zinc-blende InP [F-43m], substitutional magnesium impurity at the indium site neighboring phosphorus on the indium site, charge 0, spin 1/2, about C1 symmetry, nucleus: In with 4 P at 2.54 to 2.61 Å, 6.43 Å from the atom with the most spin by HSE06 (remark: the isotropic part lacks core polarization) → isotropic part of the ¹¹⁵In hyperfine interaction 121 MHz, b(¹¹⁵In) (A∥ = a + 2b) 5.80 MHz